First-principles data

adsorbate-free Rh(111), band of the W-Cl stretch of Cl bonded to Rh and W (mixed with the Rh-Cl stretch of Cl bonded to Rh and W; one mode per cell) at the reacting site after the step WCl5 → WCl4* + Cl*, cell area 1.0 nm²; r2SCAN+rVV10 (remark: such values missed their lab check in r2SCAN+rVV10; the product may have lower forms); harm. freq. 303 cm^-1
O vacancy with added Cl near the interface of nitrided SiO2 on the polar faces of 4H-SiC, d = 0.9 Å into nitrided a-SiO<sub>2</sub>, interface 1 (4H-SiC Si face, (0001)); HISS (remark: one site in one model; shallow levels aren't counted); stable charge state at the VBM of 4H-SiC 1 e; q at E<sub>F</sub> = E<sub>CBM</sub> (4H-SiC) -1 e
F/a-Al<sub>2</sub>O<sub>3</sub> at 7.2 F atoms nm⁻², surface O atom (bonded to 3 Al, and to Ga of the adsorbate; 2.0 Å below the adsorbate-free surface's top heavy atom) beside intact adsorbed GaEt3, adsorbed at a surface density of 0.90 × 10¹⁴ per cm²; HSE06 ΔSCF on r2SCAN+rVV10 geometries (remark: its lab check passed, but had no case like this; one small patch, and a learned potential made the glass; the surface is metastable, as it has a lower form; a bond of the surface opens); binding energy E<sub>b</sub> of the oxygen 1s level with respect to the vacuum level of the surface without adsorbates (calibrated to one measured line) 538.51 eV; ΔE<sub>B</sub>(O 1s) relative to the substrate line 0.79 eV
amorphous indium gallium zinc oxide with an atomic ratio of In:Ga:Zn = 2:1:1, O atom (bonded to 1 In and 2 Ga; 3.51 Å from the defect) at an O vacancy with one H 2.3 Å away (charge -1; as H on metal; the missing O was bonded to 1 In and 2 Ga; the metals nearest to the vacant site are Ga at 1.7 Å, In at 1.7 Å, Ga at 2.2 Å, Zn at 3.2 Å and In at 3.2 Å); r2SCAN meta-GGA (remark: such values missed their lab check; a learned potential made the glass; it may ionize in a larger cell; metals trap two of the electrons, and in HSE06 such forms are almost never as stable as charge +1); nuclear quadrupole coupling constant C_Q of ¹⁷O 4.78 MHz; asymmetry parameter η of the electric field gradient tensor 0.25
ordered GeSe<sub>0.25</sub>S<sub>0.75</sub> (P-1, No. 2), carbon on the germanium site, ordered alloy, 2i site coordinated by 2 S and 1 Se, mean distance 2.47 Å; r2SCAN+rVV10; N<sub>unpaired</sub> (q = +2) 0.0; N<sub>unpaired</sub> (q = +1) 1; N<sub>unpaired</sub> (q = 0) 0.0; N<sub>unpaired</sub> (q = -1) 1; N<sub>unpaired</sub> (q = -2) 0.0; local magnetic moment on the C atom in charge state +1, within its PAW sphere 0.33 Bohr magnetons
elementary step Si<sub>3</sub>H<sub>8</sub>* → SiH<sub>3</sub>SiHSiH<sub>3</sub>* + H* on the Si termination of NbSi<sub>2</sub>(10-12) at 9.1 nm⁻² Cl precoverage, surface cell area 1.53 nm²; RPBE//rev-vdW-DF2 (remark: the surface itself rearranges; an adsorbed state may be short-lived; it may split as it lands; the layer has a lower arrangement that the search missed; the barrier may be too high, as the path starts above the reactants' lowest state; the layer rearranges into a higher form than its reference, and a lower one may exist; the search may have missed a lower arrangement of the layer; may include a further rebuilding of the surface; the reactant is unbound in this method, so this means little); forward activation barrier from the adsorbed reactant 2.70 eV
amorphous indium gallium zinc oxide with an atomic ratio of In:Ga:Zn = 3:1:2, O atom (bonded to 2 In and 1 Ga; 2.77 Å from the defect) at an O vacancy with one H 4.4 Å away (charge -1; as H on metal; the missing O was bonded to 3 In; the metals nearest to the vacant site are In at 1.5 Å, In at 2.2 Å, Ga at 2.5 Å, In at 2.7 Å and In at 3.5 Å); LAK on r2SCAN geometries (remark: such values missed their lab check; a learned potential made the glass; it may ionize in a larger cell; metals trap two of the electrons, and in HSE06 such forms are almost never as stable as charge +1; includes a lasting rearrangement of the glass); nuclear quadrupole coupling constant C_Q of ¹⁷O 4.55 MHz
gaseous Co(SiCl3)(CO)3, name: tricarbonyl(trichlorosilyl)cobalt; G0W0@ωB97X-D3(BJ)//ωB97X-D3(BJ) (remark: not checked against measurements); binding energy of occupied level 7, counted from the highest, with levels of like energy grouped 12.3 eV; binding energy of occupied level 8, counted from the highest, with levels of like energy grouped 12.9 eV; binding energy of occupied level 9, counted from the highest, with levels of like energy grouped 13.6 eV; binding energy of occupied level 10, counted from the highest, with levels of like energy grouped 14.4 eV; binding energy of occupied level 11, counted from the highest, with levels of like energy grouped 14.7 eV; binding energy of occupied level 12, counted from the highest, with levels of like energy grouped 15.3 eV
CNH adsorbed on the Al/Cu-terminated (101) surface of θ-CuAl<sub>2</sub>; r2SCAN+rVV10//rev-vdW-DF2 (remark: the same calculation in rev-vdW-DF2 missed its lab check); E<sub>f</sub> [CH<sub>4</sub>(g)/NH<sub>3</sub>(g)/H<sub>2</sub>(g) reference] 2.46 eV
low-density amorphous structure of InGaZnO<sub>4</sub> at 5.53 grams per cubic centimetre, O atom (bonded to 1 Ga and 2 Zn; 3.21 Å from the defect) (the higher in coupling of 2 such) at two interstitial H from a split H2 (charge 0; as one H on metal and a hydroxyl; the metals nearest to either H are Zn at 1.7 Å, Zn at 1.7 Å, Zn at 2.3 Å, Ga at 2.4 Å and Ga at 2.6 Å); LAK on r2SCAN geometries (remark: such values missed their lab check; a learned potential made the glass); nuclear quadrupole coupling constant C_Q of ¹⁷O 5.24 MHz
polar orthorhombic (Pca21) ZrO2 with Y on 6.25% of the cation sites and Mo on 3.12% of the cation sites, stress-free, one quasi-random Zr29Y2MoO64 cell, uniform polarization reversal through the tetragonal structure; r2SCAN+rVV10 (remark: this method missed its lab check; real films switch at far lower fields); intrinsic switching field from the maximum slope of the energy path, forward 8.2 MV/cm; backward-switching intrinsic E<sub>c</sub>, from the steepest gradient of the energy–polarization path 8.2 MV/cm
amorphous indium gallium zinc oxide with an atomic ratio of In:Ga:Zn = 1:4:1, O atom (bonded to 3 Ga; 2.80 Å from the defect) at an O vacancy holding one H (charge +1; as H on metal; the missing O was bonded to 3 Ga; nearest metals Ga at 1.8 Å, Ga at 2.0 Å, Ga at 2.5 Å, Ga at 3.4 Å and In at 3.6 Å); HSE06 on r2SCAN geometries (remark: such values missed their lab check; a learned potential made the glass); nuclear quadrupole coupling constant C_Q of ¹⁷O 5.39 MHz
RuAl(110) slab with one Ta atom substituted at the Al site 4.2 Å below its Al/Ru-terminated surface; RPBE on rescaled rev-vdW-DF2 geometries (remark: the same calculation in rev-vdW-DF2 missed its lab check on pure metals); Ta-for-Al substitution energy vs. solid tantalum and aluminum -0.47 eV
amorphous indium gallium oxide with an atomic In:Ga ratio of 1:5, Ga atom (bonded to 4 O; 1.93 Å from the defect) at an O vacancy (charge 0; the missing O was bonded to 3 Ga; nearest metals Ga at 1.5 Å, Ga at 1.7 Å, Ga at 1.9 Å, Ga at 3.6 Å and Ga at 3.6 Å); r2SCAN meta-GGA (remark: such values missed their lab check; a learned potential made the glass); NQCC C_Q for Ga-71 -23.6 MHz; asymmetry parameter η of the electric field gradient tensor 0.45
V_O with 2 N substituting for 2 adjacent O, near the amorphous Al<sub>2</sub>O<sub>3</sub>/amorphous InGa<sub>3</sub>Zn<sub>2</sub>O<sub>8</sub> interface, 0.7 Å deep in a-Al<sub>2</sub>O<sub>3</sub>, measured from interface 1; TASK (remark: one site in one model; one charge is only metastable; the glass itself may hold the carrier; the defect moves or rebonds away from this site; includes a wider rearrangement of the stack; an unsure charge correction; a broken-symmetry spin state; the same calculation in HSE06 missed its lab check); +5/+4 CTL referenced to the VBM of amorphous InGa<sub>3</sub>Zn<sub>2</sub>O<sub>8</sub> -0.51 eV
the reaction HI* → H* + I* on Ni-terminated δ-Ni2Si(100) (axes b < a < c) precovered with 6.7 I per nm², 1.05 nm² cell; optB88-vdW//rev-vdW-DF2 (remark: the same calculation in rev-vdW-DF2 missed its lab check on clean surfaces' barriers; the barrier may be too high, as the path starts above the reactants' lowest state; the saddle is mainly another motion than the bond's breaking); forward activation barrier from the adsorbed reactant 0.36 eV; E<sub>TS</sub> − E(separately adsorbed products) 0.89 eV
single In adatom on a MoTe<sub>2</sub> monolayer; GGA-PBEsol (remark: the same calculation in r2SCAN+rVV10 missed its lab check on metal adatoms); adatom adsorption energy E<sub>ads</sub> (gas-phase atom as zero, negative if bound) -1.286 eV
the gas-phase dissociative electron attachment e⁻ + BPhCl2 → BCl2 + Ph⁻; B2GP-PLYP-D3(BJ)//ωB97X-D3(BJ) (remark: not checked against measurements); 0 K thermochemical threshold energy 4.07 eV
ordered Mg<sub>0.5</sub>Zn<sub>0.5</sub>Se (P-4m2, No. 115), vanadium on the magnesium site, ordered alloy, at the chemical-potential limit that minimizes the defect formation energy, μ_V = -1.16 eV and μ_Mg = -1.95 eV referenced to the elements; r2SCAN+rVV10 with HSE06 band edges (remark: the defect may not keep this charge in a larger cell; an unsure finite-size correction; not checked against measurements); defect formation energy at the valence band maximum (q = +3) -0.34 eV
amorphous indium gallium oxide with an atomic In:Ga ratio of 2:1, O atom (bonded to 2 In and 2 Ga at 1.90 to 2.22 Å), defect-free, melt-quenched sample 8; r2SCAN with semicore states (remark: such values missed their lab check; a learned potential made the glass); nuclear quadrupole coupling constant C_Q of ¹⁷O 2.50 MHz
B2 Nb1 (P6/mmm, No. 191), F trapped at a vacancy of B, 1 B in the F coordination shell, counting B vacancy formation relative to pure B, F supplied by HF with loss of H<sub>2</sub>; r2SCAN meta-GGA (remark: not checked against measurements; the real crystal is probably full of vacancies, unlike this ideal one); heat of solution without zero-point correction 4.07 eV; dissolution energy including zero-point vibrational energy 4.02 eV
the aqueous cleavage of the Si-Si bond of Si(OH)3-Si(OH)3 (a cluster model of silicon) by HF, 3 further explicit waters, etchant at 1 mol/L, associative path; ωB97M-V/SMD//B3LYP-D4 (remark: this method missed its lab check); ΔE<sub>elec</sub> of the reactant complex vs. separated reactants -44.9 kJ mol⁻¹; ΔE‡_el (separated reactants → TS1, Si-F bond formation) -25.1 kJ mol⁻¹; electronic energy of the first intermediate (adduct) relative to the separated reactants -37.2 kJ mol⁻¹; ΔE<sub>el</sub>(TS2, Si–Si cleavage) vs. separated reactants 6.3 kJ mol⁻¹; INT2 electronic energy relative to infinitely separated reactants (bond broken, new substituent on the central atom) -21.3 kJ mol⁻¹; ΔE‡ of TS3 for 2 H transfers, measured from the separated reactants 3.1 kJ mol⁻¹
α-quartz SiO<sub>2</sub>, lithium at an interstitial site adjacent to gallium on the silicon site, charge +1, spin 1/2, about C1 symmetry, nucleus: O with 2 Si at 1.59 to 1.64 Å, 2.52 Å from the atom with the most spin; HSE06 hybrid DFT (remark: HSE06, which gave the structure, may spread the hole too far); net p-electron spin within the atom's projector augmented-wave sphere 0.067 electrons
c-BN, beryllium on the boron site adjacent to beryllium on the boron site, charge -1, spin 1/2, about C2v symmetry, nucleus: B with 4 N at 1.53 to 1.57 Å, 2.95 Å from the atom with the most spin, mean of 4 alike; HSE06 hybrid DFT; e²qQ/h for ¹¹B -0.44 MHz; η<sub>Q</sub> 0.13; Voronoi spin population of the atom -0.004 electrons; s-orbital spin population in the atom's PAW sphere -0.001 electrons; net p-electron spin within the atom's projector augmented-wave sphere -0.003 electrons